Calculated properties

r2SCAN+U predicts that Ba2Pu2O7 [Imma] has a 2p-projected electron count per O site in the occupied bands of 4.8 and an occupied O 2p band centre relative to the VBM of -2.46 eV.
r2SCAN+U gives Li5CrO4 [P2/m] a density-of-states mass of conduction electrons of 18 mₑ, an effective density of states in the conduction band at 300 K of 1.9e+21 per cm³, an energy distance to the next-lowest conduction band with the same spin orientation of 0.07 eV, a hole effective mass mh* of 8.0 mₑ, a mh* (DOS) of 14 mₑ and a NV (300 K) of 1.4e+21 per cm³.
r2SCAN gives D019 Fe3Sn [P63/mmc] a bulk modulus B0 of 115 GPa.
r2SCAN gives LaScPd2 [R-3m] a bare intraband plasma frequency ħω_p of 3.94 eV, a minimum unscreened ħω_p over polarizations of 3.30 eV, a lowest plasmon energy of 10.66 eV, a plasmonic FOM (−Re ε/Im ε) at 633 nm of 0.37, a percentage of solar radiation absorbed by an opaque slab of 44 % and a fraction of daylight transmitted by a 10-nm-thick film of 35 %.
r2SCAN gives Ag2Ga2Se3S [C2] a single-crystal elastic constant C11 of 84.9 GPa, a single-crystal elastic constant C12 of 51.5 GPa, a single-crystal elastic constant C13 of 35.5 GPa, a single-crystal elastic constant C22 of 81.1 GPa, a single-crystal elastic constant C23 of 45.4 GPa and a single-crystal elastic constant C33 of 58.4 GPa.
r2SCAN gives Ba2Au3Bi [Fmmm] a reflectance (λ = 450 nm) of 39 %, a reflectance (λ = 550 nm) of 39 %, a reflectance (λ = 633 nm) of 46 % and a reflectance (λ = 650 nm) of 49 %.
r2SCAN gives ZnSbF7 [Imma] a G of 12.4 GPa, a Young's modulus (Y) of 30.1 GPa, a lateral contraction ratio ν of 0.21, a D_calc of 3.74 g/cm³, a hydrostatic bulk modulus of 7.8 GPa and a universal elastic anisotropy (AU) of 7.2.
r2SCAN+rVV10 predicts that CsRb3Au2P2 [Pm] has a 3p-projected electron count per P site in the occupied bands of 4.5 and an occupied P 3p band centre relative to the VBM of -1.84 eV.